{"compound": "HfCdO3", "space_group": "R-3", "method": "GGA-PBEsol", "median photon energy of the optical transitions [eV]": 7.866}